DFT results

Crystal & Symmetry & Functional & Result \\
\hline
LuPa2O6 & Immm & r2SCAN & magnetization 0.10 T; spin polarization of the density of states at the Fermi level 97 % \\
YCoB5O10 & P21/c & r²SCAN+U & magnetization 0.23 T \\
Fr2NaNiF6 & I4/mmm & r²SCAN+U & magnetization 0.068 T \\
HfV6Sn4 & R-3m & r2SCAN & magnetization 0.022 T; spin polarization of the density of states at the Fermi level 18 % \\
GdScZn4 & P6/mmm & r2SCAN & magnetization 0.81 T; spin polarization of the density of states at the Fermi level 9 % \\
Tl2CuNp3O12 & P-1 & r²SCAN+U & magnetization 0.073 T \\
Gd4PdCd & F-43m & r2SCAN & magnetization 0.008 T; spin polarization of the density of states at the Fermi level 3 % \\
C14H19N2O2 & Cc & r²SCAN+rVV10 & magnetization 0.036 T \\
Sr3Ca4Zn & P4/mmm & r2SCAN & magnetization 0.018 T; spin polarization of the density of states at the Fermi level -34 % \\
K4MgF5 & I4/m & r2SCAN & magnetization 0.026 T; spin polarization of the density of states at the Fermi level -38 % \\
Li4Ni3Fe(PO4)4 & Pm & r²SCAN+U & magnetization 0.084 T \\
FeTi4Te8 & C2/m & r²SCAN+rVV10 & magnetization 0.009 T; spin polarization of the density of states at the Fermi level 15 % \\